{"compound": "MnBi2Te4", "space_group": "R-3m", "system": "sheet, 1 layer", "method": "vdW-DF-C09", "largest spin moment on one atom [μB]": 4.433}
{"compound": "spinel ZnCr2S4", "method": "PBE", "largest spin moment on one atom [μB]": 2.893}
{"compound": "V2CoNiSiGe", "space_group": "#24", "method": "r2SCAN", "largest spin moment on one atom [μB]": 0.616}
{"compound": "titanium chloride TiCl3", "system": "sheet", "method": "HSEsol", "largest spin moment on one atom [μB]": 0.889}
{"compound": "chromium bromide CrBr2", "space_group": "#12", "system": "sheet, 1 layer thick", "method": "PBE+D3(BJ)", "remark": "not the ground state", "largest spin moment on one atom [μB]": 3.481}
{"compound": "tolbachite (CuCl2)", "space_group": "C2/m", "system": "sheet, 3 layers", "method": "r2SCAN+D3(BJ)", "largest spin moment on one atom [μB]": 0.564}
{"compound": "silver chromium sulfide AgCrS2", "space_group": "#160", "system": "(11-20) slab, 3.5 Å thick layer", "method": "vdW-DF-cx", "largest spin moment on one atom [μB]": 3.001}
{"compound": "NiClBr", "space_group": "#160", "system": "sheet, 1 layer thick", "method": "HSE06", "largest spin moment on one atom [μB]": 1.571}